m-O2Zr, Al_Zr-C_O complex, net charge +1, oxygen site of coordination number 3, defect symmetry C1; RPBE at r2SCAN's lattice; average distance between the defect C atom and 2 neighboring O atoms: 1.467 Å; average distance between the defect Al atom and 2 neighboring O atoms: 1.880 Å
corundum (Al2O3), C_O-Zn_Al complex, C1 geometry, q = +1; RPBE at r2SCAN's lattice; average distance between the defect C atom and 2 neighboring O atoms: 1.555 Å